Simulation summary

| compound | symmetry | system | measured | theory | remark | calculated min. direct gap [eV] |
|---|---|---|---|---|---|---|
| B3P2N | P3m1 | - | - | evGW@r²SCAN | - | 2.387 |
| molybdenum trisulfide (MoS3) | P63 | - | - | DFT (LDA) | doubtful: the gap is so narrow that the bands may be crossed or inverted | 0.222 |
| ordered ZnSe0.5Te0.5 | P-4m2 | ε = +1.5% along [001], all other strain components zero | unstrained ZnSe0.5Te0.5 (alloy, F-43m): band gap 2.12 eV | hybrid DFT (HSE06) | - | 1.894 |
| KNaSe6At2 | R3 | - | - | DFT (r2SCAN) | - | 1.315 |